{"compound": "YAlCO", "space_group": "R-3m", "system": "(11-20) surface, 6.9 Å film", "method": "DFT (PBEsol)", "γ_surf [J/m^2]": 1.82}